DFT results

At the r²SCAN+rVV10 level, the ligand transfer Cl* + Si(CH3)3(NMe2) → NMe2* + SiCl(CH3)3, which hands NMe2 to a top Mg atom (originally bonded to 5 Cl) on (10-14) MgCl2 (simulation cell with a 1.56 nm² cross-section parallel to the surface) shows a Bader charge of the reacting Cl atom at the transition state of -0.84 e, a Bader charge of the reacting Si atom at the transition state of 2.86 e and a Bader charge of the reacting N atom at the transition state of -1.29 e.